First-principles data

crystal  space group  theory  result
Na2CAs2  No. 139  HSE06+BSE  median ħω of optical transitions 2.093 eV
Al4RuCoRh2  No. 166  hybrid DFT (HSE06)  calculated E_gap 0.00 eV